Simulation summary

According to HSE06+D3(BJ), C4H5NO4S (P-1) (+1% biaxial strain in the (100) plane) has a calculated smallest direct gap of 4.915 eV.
At the Stillinger-Weber (force field) level, Cd4S2SeTe (I-42m) shows a shear modulus (Hill average) of 31.55 GPa, a Young's modulus (Hill average) of 79.21 GPa, a highest zone-centre vibration of the computed cell of 364.7 cm⁻¹, an energy relative to the P-4m2 order of 1.110 meV/atom, a Poisson's ratio (Hill average) of 0.255 and a longitudinal speed of sound in a polycrystal of 4.216 km/s.
At the EAM (force field) level, Ti4CoCu8Al3 (P4/mmm) (remark: doubtful: it relaxed to a cell whose proportions differ from the given one's by over 8%; without LO-TO splitting) shows a highest zone-center phonon of 278 cm⁻¹.
At the HSE06 level, Mg4CoCu3 (P4/mmm) (remark: without LO-TO splitting) shows a highest zone-center phonon of 282 cm⁻¹.
According to HSE06, PbCd2Te3 (C2/c) has a calculated band gap of 0.00 eV.
According to HSE06, SrZn5 (F-43m) has a calculated band gap of 0.00 eV.
At the vdW-DF-cx level, Pd4Ag3Sn2 (C2/m) (on the lattice of Pd4Cu3Sn2) (remark: doubtful) shows a density of states within about 0.2 eV of the Fermi level of 0.251 states/eV per atom.
According to HLE16, C5H5BrClN (Pca21) (at 2 GPa) has an electron effective mass of 5.17 electron masses.